Computed values

Compound & Space group & Method & Mean distance from the W site to its 6 nearest neighbours [Å] \\
\hline
PtWS2Se2 & C2/m & rVV10 & 2.528 \\
WPtS4 & C2/m & PBE+D3(BJ) & 2.410 \\
W5Hf2N7 & C2/m & PBE & 2.212 \\
WPtSe2Te2 & P2/m & rev-vdW-DF2 & 2.612 \\